DFT results

| Compound | Symmetry | Method | Result |
|---|---|---|---|
| C11H12ClO4P | P-1 | r2SCAN+rVV10 | nearest neighbours (C–H) 1.08 Å; nearest neighbours (C–C) 1.33 Å; nearest neighbours (C–O) 1.36 Å; nearest neighbours (P–O) 1.47 Å; nearest neighbours (C–Cl) 1.74 Å |
| Rb4Y3ScS8 | R-3m | r2SCAN+rVV10 | nearest neighbours (Sc–S) 2.66 Å; nearest neighbours (Y–S) 2.74 Å; nearest neighbours (Rb–S) 3.27 Å |
| CaCu6Ga2 | P4/mmm | r2SCAN | nearest neighbours (Cu–Ga) 2.43 Å; nearest neighbours (Cu–Cu) 2.47 Å; nearest neighbours (Ca–Ga) 3.16 Å |
| ZnMnCr2F8 | C2/m | r2SCAN+U | nearest neighbours (Cr–F) 1.98 Å; nearest neighbours (Zn–F) 1.98 Å; nearest neighbours (Mn–F) 2.06 Å |